[DFT (PBE)] AlBN2 in R3m, +2% (0001) biaxial strain: strain energy = 11.07 meV/atom, mean biaxial stress (tension positive) = 10.24 GPa
[PET-OMat-S (machine-learned potential)] MgZn7O8 in Pm, -1.6% strain applied along the [010] axis: strain energy = 1.195 meV/atom, uniaxial stress (tension positive) = -1.986 GPa
[SevenNet-0 (machine-learned potential)] cubic BTO, -4.5% (110) biaxial strain: strain energy = 61.09 meV/atom, mean biaxial stress (tension positive) = -17.83 GPa
[PET-OMat-S (machine-learned potential)] Mn4Al11 in P-1, +3.6% biaxial strain in the (100) plane: strain energy = 23.14 meV/atom, mean biaxial stress (tension positive) = 7.277 GPa